Calculated properties

Q: What does GGA-PBEsol give for the (100) facet of NiTaSi (Pnma) (6.2 Å film)?
A: The surface energy σ is 3.2 J/m².

Task: estimate the GGA-PBEsol result for the (11-20) facet of Pd3Pt (P-6m2) (8.2 Å film).
Answer: surface energy σ 2.1 J/m²

Task: estimate the MS-B86bl result for the (0001) facet of Bi6AuPd3Sb2 (R-3) (7.9 Å film) (remark: doubtful: it includes the strain energy of another functional's geometry).
Answer: surface energy σ 0.3 J/m²

Q: What does r²SCAN+D4 give for the (100) surface of LaAgOSe (P4/nmm) (4.1 Å film)?
A: The surface energy σ is 0.9 J/m².

Task: estimate the r²SCAN result for the (010) facet of CuIrMg3 (Cmcm) (16.4 Å film).
Answer: surface energy σ 0.6 J/m²

Task: estimate the HSE result for the (100) facet of GaIn2As2Sb (I-4m2) (6.4 Å film) (remark: doubtful: it includes the strain energy of another functional's geometry).
Answer: surface energy σ 0.5 J/m²

Q: What does r²SCAN give for the (100) facet of Ga2MgGeN4 (I-42m) (6.9 Å film)?
A: The surface energy σ is 3.3 J/m².

Task: estimate the r²SCAN+SOC result for the (110) facet of GaZn4Ba5 (P4/mmm) (11.3 Å film) (remark: doubtful: it includes the strain energy of another functional's geometry).
Answer: surface energy σ 0.5 J/m²